First-principles data

SrRhTeO6 [P-31c] by r²SCAN → Rh 4d electron count per atom (filled states) 6.9, mean energy of the filled rhodium 4d states measured from the valence band edge -3.18 eV, Te 5s electron count per atom (filled states) 0.8, mean energy of the filled tellurium 5s states measured from the valence band edge -10.07 eV, Te 5p electron count per atom (filled states) 1.2, mean energy of the filled tellurium 5p states measured from the valence band edge -6.18 eV
Ca2PdAl3 [R-3m] by r²SCAN → formation enthalpy -0.56 eV atom⁻¹